With DFT (PBE), we obtain for HfZrSiO6 in C2 a net spin moment of 0.00 μ_B/atom. With r2SCAN+U, we obtain for K3Fe4O8 in P-4 a net spin moment of 0.07 μ_B/atom. Calculations on rhombohedral BiI3 in R-3 with HSE06+D3 yield a net spin moment of 0.00 μ_B/atom. With r2SCAN meta-GGA, we obtain for hexagonal LaBeSi in P63/mmc a net spin moment of 0.20 μ_B/atom. Calculations on tetragonal Ag2HgSnTe4 in I-4 with r2SCAN+rVV10 yield a net spin moment of 0.00 μ_B/atom. Calculations on rhombohedral TcF6 in R-3m with r2SCAN+rVV10 yield a net spin moment of 0.00 μ_B/atom. With DFT (PBE), we obtain for trigonal SrGaGeH in P3m1 a net spin moment of 0.00 μ_B/atom. With r2SCAN+U, we obtain for trigonal BaFeBO4 in P31c a net spin moment of 0.00 μ_B/atom.